BaSn4O9 in P321 by HSE06 hybrid DFT => formation energy from the elements -1.77 eV/atom
silver tetrathiotungstate in #121 by r2SCAN+rVV10 => formation energy from the elements -0.35 eV/atom
NaCl-type tin monoarsenide by GGA-PBEsol => formation energy from the elements -0.09 eV/atom
CuGa₃As₂Te₂ in #5 by r2SCAN meta-GGA => formation energy from the elements -0.36 eV/atom
Cs₂TlRuF₆ in #225 by r2SCAN meta-GGA => formation energy from the elements -2.41 eV/atom
In2HfS3 in P21/m by HSEsol => formation energy from the elements -1.05 eV/atom
Co₃SnO₆ in #10 by r2SCAN meta-GGA => formation energy from the elements -1.34 eV/atom
AgCoF6 in P-1 by r2SCAN meta-GGA => formation energy from the elements -1.69 eV/atom